Calculated properties

r²SCAN+rVV10 run on glassy ZnO–SnO2–Al2O3 (62.5 mol% ZnO, 33.3 mol% SnO2, 4.2 mol% Al2O3) (remark: a learned potential made the glass) finished: Cahill-Pohl lower limit to the thermal conductivity at 300 K = 1.0 W/mK, high-temperature minimum thermal conductivity (Cahill model) = 1.1 W/mK, longitudinal wave velocity = 5.39 km/s, shear sound velocity = 2.73 km/s
HSE06 run on glassy O45.45Si36.36N18.18, oxygen monovacancy, site average (remark: this method missed its lab check in oxides; a learned potential made the glass; HSE06 spreads holes too much in silica) finished: vertical (Franck–Condon) +2 → +1 transition level above the VBM = 3.79 eV, unrelaxed charge transition level, energy below E_CBM, +2 → +1 in the +2 geometry = 1.67 eV, vertical (Franck–Condon) +1 → 0 transition level above the VBM = 2.10 eV, unrelaxed charge transition level, energy below E_CBM, +1 → 0 in the +1 geometry = 3.44 eV, vertical (Franck–Condon) -1 → 0 transition level above the VBM = 2.79 eV, unrelaxed charge transition level, energy below E_CBM, -1 → 0 in the -1 geometry = 2.64 eV